Computed values

Task: estimate the r²SCAN+rVV10 result for C13H9CoNO5 (C2/c).
Answer: mean force-constant self-term for N 808 N/m, mean force-constant self-term for H 230 N/m, mean force-constant self-term for Co 194 N/m, mean force-constant self-term for C 804 N/m and mean force-constant self-term for O 398 N/m

Task: estimate the r²SCAN and r²SCAN+rVV10 result for Y2AgAuS4 (P-6m2) (remark: has imaginary modes).
Answer: highest polar LO phonon frequency 403 cm^-1